1. N$_{3}$H$_{12}$Ta$_{3}$Cl$_{10}$(10$\bar{1}$1) [R$\bar{3}$m, no. 166]: DFT (r2SCAN) surface energy 0.09 J m⁻²
2. II-Nb$_{2}$Ni$_{4}$O$_{9}$(110): r2SCAN+U surface energy 1.22 J m⁻²
3. SnIn$_{2}$HgAs$_{4}$(100) [I$\bar{4}$2m, no. 121]: r2SCAN+rVV10 surface energy 0.74 J m⁻²
4. Os$_{8}$ReMo(001) [Amm2, no. 38]: DFT (r2SCAN) surface energy 3.42 J m⁻²